Computed values

compound  space group  theory  result
ZnCu₂O₃  #22  r2SCAN+U  density 5.97 g/cm³; energy above competing phases 39 meV/atom
VCuBiO₆  #1  r2SCAN+rVV10  density 6.10 g/cm³; energy above competing phases 55 meV/atom; cohesive energy 4.77 eV/atom; states at Fermi level 0.05 per eV per atom
MoTiZn₂N₄  #6  DFT (r2SCAN)  density 6.44 g/cm³; cohesive energy 4.67 eV/atom; states at Fermi level 0.106 per eV per atom
Nb5MoSb2  P42/mcm  DFT (r2SCAN)  density 9.26 g/cm³; energy above competing phases 11 meV/atom; cohesive energy 5.67 eV/atom; states at Fermi level 0.36 per eV per atom
Co₃Cu₂O₅  #160  r2SCAN+U  density 6.23 g/cm³; energy above competing phases 47 meV/atom
VCuF₃  #167  r2SCAN+U  density 4.74 g/cm³; energy above competing phases 372 meV/atom
AgAlO2  P63/mmc  DFT (r2SCAN)  density 6.29 g/cm³; energy above competing phases -59 meV/atom; cohesive energy 5.22 eV/atom
Hf4S5  I4/m  r2SCAN+rVV10  density 8.95 g/cm³; energy above competing phases 157 meV/atom; cohesive energy 6.29 eV/atom; states at Fermi level 0.37 per eV per atom